DFT results

LiBa<sub>2</sub>TiO<sub>6</sub> (No. 225) by SOGGA (remark: doubtful) → B<sub>0</sub> 91 GPa
Ti<sub>2</sub>IrSi<sub>2</sub> (No. 71) by PBEsol → B<sub>0</sub> 191 GPa
ordered AlAs<sub>0.875</sub>Sb<sub>0.125</sub> (No. 115) by GFN1-xTB (tight binding) → B<sub>0</sub> 68 GPa
Al<sub>4</sub>NAs<sub>2</sub>Sb (No. 82) by PBEsol → B<sub>0</sub> 84 GPa